First-principles data

the Bethe-Salpeter equation for an X-ray absorption spectrum (on r2SCAN's bands) gives tungsten oxide tetrafluoride (WOF$_4$) (I4) a BSE absorption cross-section at the first O K-edge peak of 4.53 Mb.
the Bethe-Salpeter equation for an X-ray absorption spectrum (on r2SCAN's bands) predicts that RuO$_2$F$_2$ (Cmce) has a BSE absorption cross-section at the first O K-edge peak of 6.27 Mb.
the Bethe-Salpeter equation for an X-ray absorption spectrum (on r2SCAN's bands) predicts that nitrosyl tetrafluoroborate ((NO)(BF$_4$)) (P2$_1$2$_1$2$_1$) (element: O) has a BSE absorption cross-section at the first O K-edge peak of 9.20 Mb.
the Bethe-Salpeter equation for an X-ray absorption spectrum (on r2SCAN's bands) predicts that (NO$_2$)B$_2$F$_7$ (C2/c) (element: O) has a BSE absorption cross-section at the first O K-edge peak of 7.75 Mb.